Calculated properties

baddeleyite-type hafnium dioxide, nitrogen interstitial defect paired with a zirconium atom occupying a hafnium lattice site, q = +2, point group C1
functional: RPBE at r2SCAN's lattice
mean distance from N to 2 O neighbours (for the defect's N): 1.381 Å

overall reaction Ru(CH₂CHCHCH₂)(CO)₃(g) + 2 N₂H₄(g) → Ru(s) + 4 HCN(g) + 3 CO(g) + 5 H₂(g)
functional: ωB97M(2) with measured sublimation enthalpies
remark: the same calculation in ωB97M-V missed its lab check
reaction enthalpy at 298 K: 4.69 eV

(101)-oriented α-cristobalite SiO₂ with 4.9 × 10¹⁴ surface Si-CH₃ groups/cm², C atom (in C5H8O2; bonded to 3 H and C; one of 2 alike) of reacted acetylacetone (enol) (turned into C6H11O2 (with CH3 from the slab, on Si)), adsorption density 0.61 nm⁻²
functional: PBEsol ΔSCF on r2SCAN+rVV10 geometries
remark: its lab check passed, but had no case like this; other products may be lower
core-level C 1s binding energy (from the vacuum level of the adsorbate-free surface, calibrated to one measured line): 289.45 eV

4H-SiC (0001̄) surface with the remaining sites H-covered, reaction SiH2(g) + CH3* → CH2(SiH3)* (insertion in a surface bond) at a surface C atom, H bonded to a neighbouring C, A = 0.98 nm² per cell
functional: ωB97M-V//r2SCAN+rVV10
remark: not checked against measurements
activation barrier (from the adsorbed state): 1.09 eV
reverse barrier: 2.95 eV

reaction SeOBr₂(g) + e⁻ → SeBr₂⁻(g) + O(g)
functional: r2SCAN-D4//ωB97X-D3(BJ)
remark: not checked against measurements
thermochemical threshold energy at 0 K: 1.19 eV

the reaction CH3C(O)CHC(CH2)O* → CH2C(O)CHC(CH2)O* + H* on Co(0001)
functional: harmonic transition-state theory on r2SCAN+rVV10//rev-vdW-DF2
remark: the same calculation in rev-vdW-DF2 missed its lab check on barriers
log10 of the forward rate constant in s⁻¹ (200 °C): 4.1
log10 of the forward rate constant in s⁻¹ (300 °C): 5.7
log10 of the forward rate constant in s⁻¹ (400 °C): 6.8
log10 of the backward rate constant in s⁻¹ (300 °C, per site at unit coverages): 2.7

monoclinic indium gallium zinc oxide (space group No. 10), oxygen interstitial, ordered cation arrangement, net magnetization 1 μB (q = +1), 0 μB (q = 0)
functional: HSE
remark: such barriers missed their lab check, and real ones can be far lower
classical capture barrier from the configuration-coordinate curves (electron capture at charge +1): 0.09 eV

2H-molybdenum(IV) sulfide, rhodium atom occupying a molybdenum lattice site
functional: r2SCAN+rVV10
remark: the spin is unsure
unpaired electrons (charge -1): 0.0